First-principles data

formula, symmetry, case, theory, result
SnO(SO4), C2/c, -, r2SCAN+rVV10, atomic volume 13 Å^3/atom
Cu2Ge3O8, C2/m, -, r2SCAN+U, bulk elastic modulus 166 GPa
BaH2, Pnma, -, HSE, theoretical direct gap Eg^dir 4.43 eV
Ho3Au3Sb4, I-43d, -, r²SCAN, bulk elastic modulus 89 GPa
Li3Ag2, P4/mmm, -, r2SCAN+rVV10, density 4.87 g cm⁻³; E_compound − E_competing phases 22 meV atom⁻¹; cohesive energy per atom 2.34 eV/atom; density of states at the Fermi energy 0.32 per eV per atom
Na4TiO4, P-1, -, r²SCAN, density 2.70 g cm⁻³; E_compound − E_competing phases -63 meV atom⁻¹; cohesive energy per atom 4.57 eV/atom
Sc2SeS2, Fddd, "temperature: 300, bands: hse06, carriers: holes, doping: 19", perturbation theory (r2SCAN), ion-clamped dielectric constant passed to AMSET 7.5
L12 ScGa3, Pm-3m, -, r²SCAN, "phonon-limited resistivity at room temperature along the most conductive direction (r2SCAN, with any spin-orbit correction) 12.63 μΩ·cm"